DFT results

CdCl2-type NiI2, 300 K by r2SCAN+U+rVV10 -> κ-weighted median phonon group velocity for transport along the least conductive direction 1.1 km/s, median phonon lifetime (heat-carrying modes, minimum-κ direction) 32 ps
SrPdTeO6 (P312), at 300 K by r2SCAN meta-GGA -> κ-weighted median phonon group velocity for transport along the least conductive direction 1.6 km/s, median phonon lifetime (heat-carrying modes, minimum-κ direction) 15 ps